{"compound": "HgCd2Se2S", "space_group": "Cmc2_1", "method": "DD-RSH-CAM with spin-orbit coupling", "calculated DD-RSH-CAM direct–fundamental gap difference Eg,dir − Eg [eV]": 0.00}
{"compound": "alpha-NaFeO2-type KErSe2", "method": "DD-RSH-CAM", "remark": "4f levels left out", "calculated DD-RSH-CAM direct–fundamental gap difference Eg,dir − Eg [eV]": 0.98}
{"compound": "Mg2ZnAs2", "space_group": "P3m1", "method": "DD-RSH-CAM with spin-orbit coupling", "calculated DD-RSH-CAM direct–fundamental gap difference Eg,dir − Eg [eV]": 0.38}
{"compound": "LiSiON", "space_group": "Pca21", "method": "DD-RSH-CAM", "calculated DD-RSH-CAM direct–fundamental gap difference Eg,dir − Eg [eV]": 0.00}
{"compound": "Be2Ge2As3P", "space_group": "C2", "method": "DD-RSH-CAM with spin-orbit coupling", "calculated DD-RSH-CAM direct–fundamental gap difference Eg,dir − Eg [eV]": 0.34}
{"compound": "Ga2GeS", "space_group": "I-42d", "method": "DD-RSH-CAM with spin-orbit coupling", "calculated DD-RSH-CAM direct–fundamental gap difference Eg,dir − Eg [eV]": 0.00}